* amorphous InGaZnO4 of low density (5.53 g/cm³), O atom (bonded to 1 In, 1 Ga and 2 Zn; 3.98 Å from the defect) at interstitial H (charge +1; as a hydroxyl; nearest metals Zn at 2.3 Å, Ga at 2.4 Å, Zn at 2.8 Å, Zn at 2.9 Å and Zn at 3.1 Å): LAK on r²SCAN geometries (remark: such values missed their lab check; a learned potential made the glass; the sign means little, as η is near 1) ¹⁷O quadrupole coupling C_Q (eQV_zz/h) -2.34 MHz